First-principles data

tetragonal (P42/nmc) ZrO2 with Y on 6.25% of the cation sites and compensating vacancies on 1.56% of the O sites, clamped to the polar phase's (111) plane at +2% biaxial strain, in its own lowest orientation, one quasi-random Zr30Y2O63 cell by PBEsol (remark: the same calculation in r2SCAN+rVV10 missed its lab check; the tetragonal cell is distorted, and is tetragonal only on average) => energy relative to the polar orthorhombic Pca2_1 film -10.2 meV per formula unit
bare Ru(0001) slab, C atom (bonded to H and 2 C, and to Ru of the surface; one of 3 alike) of intact adsorbed aniline, adsorbed at an areal density of 0.99/nm² by RPBE ΔSCF on r²SCAN+rVV10 geometries (remark: its lab check passed, but had no case like this) => carbon 1s electron binding energy below the Fermi level after calibration against a single experimental peak 284.55 eV